{"compound": "rutile TiO2 supercell (16 formula units) with 1 Al substituting for Ti and 1 Cl for O", "system": "T = 0 K, single domain, strain fixed at the zero-stress geometry, most favorable configuration found, SG Cm, ideal rutile cell axes, a ≤ b", "method": "LDA", "remark": "the same calculation in r2SCAN+rVV10 missed its lab check; the rutile cell can't hold a distortion that may lower it; a very soft mode makes the permittivity uncertain along one axis; the cell is polar, so this may be a frozen ferroelectric's response; undoped rutile TiO2 comes out much too soft", "directionally averaged static relative permittivity ε_r": 333, "static relative permittivity along the a axis": 210, "b-axis static dielectric constant": 210, "c-axis static dielectric constant": 580}
{"compound": "Ce-doped monoclinic HfO2 (P21/c) with 3.12% of cation sites substituted", "system": "0 GPa, Hf31CeO64 quasirandom supercell, single configuration", "method": "PBEsol", "mean strain-clamped static permittivity, electronic plus ionic": 18.7, "lowest principal static κ at fixed strain": 15.4, "intermediate principal value of the clamped static dielectric tensor": 19.3, "maximum principal static dielectric constant, strain-clamped": 21.4}